DD-PBE0 on HSE06 geometries run on monoclinic HfO2 (space group P21/c), Nb on Hf's site next to interstitial N, charge -1, spin 1/2, about C1 symmetry, nucleus: Nb with 7 O at 2.00 to 2.33 Å and 1 N at 2.10 Å, part of the defect and with the most spin (remark: transition-metal guests' couplings missed their lab check; this charge is never the stable one; the orbital term is left out, and may be large) finished: dipolar ⁹³Nb hyperfine coupling T (A∥ = A_iso + 2T) = -90.9 MHz